Simulation summary

According to PBE, Ga₂NP (R3m) has a formation energy per atom of -0.17 eV atom⁻¹.
According to PBE, LiCdB₂ (P6̄m2) (SL with (m, n) = (3, 3)) (remark: doubtful: it includes the strain energy of another functional's geometry) has a formation energy per atom of 0.23 eV atom⁻¹.
According to PET-OMat-S+D3(BJ) (machine-learned potential), chalcopyrite AgInSe₂ (I4̄2d) has a formation energy per atom of -0.36 eV atom⁻¹. When it is measured, the formation enthalpy is -241.8 kJ/mol.
At the PBE level, ordered Ba₀.₅Ca₀.₅Al₂PbSi (P3m1) (SL with (m, n) = (1, 1)) shows a formation energy per atom of -0.14 eV atom⁻¹.
According to MACE-MPA-0 (machine-learned potential), ordered Hf₀.₅Zr₀.₅WN₂ (P6̄m2) (SL with (m, n) = (2, 2)) has a formation energy per atom of -0.77 eV atom⁻¹.
At the MACE-MPA-0 (machine-learned potential) level, ordered NbAs₀.₅P₀.₅ (Pmn2₁) (SL with (m, n) = (2, 2)) shows a formation energy per atom of -0.82 eV atom⁻¹.
According to MACE-MPA-0 (machine-learned potential), MgCd3S4 (P-43m) has a formation energy per atom of -0.84 eV atom⁻¹.
According to PBEsol, RbAu₃PI (P3m1) has a formation energy per atom of -0.26 eV atom⁻¹.
According to MS2, ordered Cd₀.₂₅Mg₀.₂₅Zn₀.₅S (P3m1) (remark: doubtful: it includes the strain energy of another functional's geometry) has a formation energy per atom of -0.94 eV atom⁻¹.
At the revPBE level, MgCu2-type YNi₂ (remark: doubtful: it includes the strain energy of another functional's geometry) shows a formation energy per atom of -0.39 eV atom⁻¹.
According to PW91, ordered Mg₀.₅Zn₀.₅O (P4/mmm) has a formation energy per atom of -2.13 eV atom⁻¹.
At the PBE level, ordered In₀.₅Ga₀.₅Sb₀.₇₅As₀.₂₅ (Cm) (SL with (m, n) = (1, 1)) shows a formation energy per atom of -0.14 eV atom⁻¹.
According to PBE, TaNbN2 (Pmm2) (4 + 4 superlattice) has a formation energy per atom of -1.13 eV atom⁻¹.
At the SevenNet-0 (machine-learned potential) level, ordered Mo₀.₅W₀.₅N (P3m1) (SL with (m, n) = (4, 4)) shows a formation energy per atom of -0.34 eV atom⁻¹.
According to PBE, ZrSi₂CGe₂ (Imm2) has a formation energy per atom of 0.12 eV atom⁻¹.
According to MACE-MPA-0 (machine-learned potential), a sheet of BeSiCS (remark: doubtful: it includes the strain energy of another functional's geometry) has a formation energy per atom of 0.17 eV atom⁻¹.
At the r2SCAN level, an atomically thin sheet of GaSe (remark: doubtful: it includes the strain energy of another functional's geometry) shows a formation energy per atom of -0.68 eV atom⁻¹.
At the PBE level, hexagonal NiSe (P63/mmc) shows a formation energy per atom of -0.24 eV atom⁻¹. As measured, NiSe (phase not stated) has a formation enthalpy of -74.893 kJ/mol.
According to PBEsol, Co₂NiPdSi₃Ge (Pm) (SL with (m, n) = (2, 2)) (remark: doubtful: it includes the strain energy of another functional's geometry) has a formation energy per atom of -0.52 eV atom⁻¹.
At the PBE level, an atomically thin sheet of SnSb₂Te₄ (remark: doubtful: it includes the strain energy of another functional's geometry) shows a formation energy per atom of -0.16 eV atom⁻¹.
At the SevenNet-l3i5 (machine-learned potential) level, ordered Cd₀.₅Zn₀.₅O (Pmc2₁) shows a formation energy per atom of -1.21 eV atom⁻¹.
At the MACE-MPA-0 (machine-learned potential) level, an atomically thin sheet of GeSb₂Te₄ (remark: doubtful: it includes the strain energy of another functional's geometry) shows a formation energy per atom of -0.13 eV atom⁻¹.
According to PBE+D3, Zn2SSe (P3m1) has a formation energy per atom of -0.82 eV atom⁻¹.
At the SCAN level, CdHgZn2S2Se2 (P3m1) (1 + 1 superlattice) (remark: doubtful: it includes the strain energy of another functional's geometry) shows a formation energy per atom of -0.63 eV atom⁻¹.